First-principles data

| formula | space group | theory | median energy of optical transitions [eV] |
|---|---|---|---|
| Cs2GeClBr3 | Immm | DFT (PBEsol) | 5.259 |